At the r²SCAN level, ScAl3Si2O10 in Pnn2 shows a lowest optical phonon at the zone centre (negative if imaginary) of -78.15 cm⁻¹, a mean electronic relative permittivity of 2.815 and a long-wavelength refractive index (mean over directions) of 1.678.
According to GGA-PBEsol, lanthanum indium nitride (La2InN) in P63/mmc has a lowest optical phonon at the zone centre (negative if imaginary) of 23.88 cm⁻¹.
At the r²SCAN level, Cs2SrCdCl6 in Fm-3m (+1.6% biaxial strain in the (110) plane) shows a lowest optical phonon at the zone centre (negative if imaginary) of -27.11 cm⁻¹, a mean electronic relative permittivity of 2.705 and a long-wavelength refractive index (mean over directions) of 1.645.
At the GGA-PBEsol level, Sr2GeAl7 in P-4m2 (remark: doubtful: the k-mesh, or the interpolation on it, may be too coarse) shows a lowest optical phonon at the zone centre (negative if imaginary) of 28.56 cm⁻¹.